Calculated properties

Ti3P-type Nb3Si (P42/n) | DFT (PBEsol) | logarithmically averaged phonon energy ħω_log 17.9 meV | clean-limit London penetration depth 110 nm | coherence length ξ of the defect-free superconductor 722 nm | twice the first moment of the Eliashberg function α²F(ω) 178 meV²
TiV2C3 (C2/m) | DFT (PBEsol) | logarithmically averaged phonon energy ħω_log 37.4 meV | clean-limit London penetration depth 55 nm | coherence length ξ of the defect-free superconductor 56 nm | relative spread of the superconducting gap Δk across the Fermi surface 58 % | twice the first moment of the Eliashberg function α²F(ω) 1357 meV²
TcMn6Os (P-6m2) | DFT (PBEsol) | logarithmically averaged phonon energy ħω_log 21.6 meV | clean-limit London penetration depth 44 nm | coherence length ξ of the defect-free superconductor 22 nm | relative spread of the superconducting gap Δk across the Fermi surface 34 % | twice the first moment of the Eliashberg function α²F(ω) 507 meV²